First-principles data

With CHGNet 0.3.0 (machine-learned potential), we obtain for LuNi4Sn (No. 216) (under biaxial strain of +1.5% in the (001) plane) a strain-induced change in total energy of 1.827 meV/atom and an average in-plane normal stress (+ tensile, − compressive) of 1.519 GPa. With PET-OMat-S (machine-learned potential), we obtain for HfCrN2 (No. 123) a Voigt–Reuss–Hill shear modulus of 128.8 GPa, a Hill-averaged Young's modulus of 323.2 GPa, an elastic stiffness constant C11 of 402.2 GPa, an elastic stiffness constant C12 of 149.7 GPa, an elastic stiffness constant C13 of 104.7 GPa and an elastic stiffness constant C33 of 457.6 GPa. Calculations on RuCoNi2Al5 (No. 25) (under 4 GPa pressure) with DFT-PBEsol yield a near-Fermi-level density of states (DOS, window half-width ≈ 0.2 eV) of 0.790 states/eV per atom and a spin polarisation of the electronic states near the Fermi level of -14.72 %. With DFT-r2SCAN, we obtain for SrBiO3 (No. 14) (remark: doubtful) a hole effective mass (harmonic mean over directions) of 0.914 m_e. With DFT-PBE, we obtain for Ti2NBr (P-6m2) (+2% biaxial strain in the (0001) plane) (remark: without LO-TO splitting) a highest Γ-point phonon frequency of 365 cm-1. With SevenNet-l3i5 (machine-learned potential), we obtain for Sc2In3AlN6 (P2/m) a lowest zone-centre optic mode frequency (negative when imaginary) of 97.12 cm-1. With MACE-MPA-0 (machine-learned potential), we obtain for Mg2Zn3O5 (Imm2) (+2% uniaxial strain along [100]) a strain-induced change in total energy of 1.796 meV/atom and a uniaxial stress σ (positive in tension) of 2.280 GPa. With DFT-PBE, we obtain for IrNi3GeSi3 (No. 6) (remark: doubtful: it includes the strain energy of another functional's geometry) a formation energy from the elements of -0.49 eV per atom.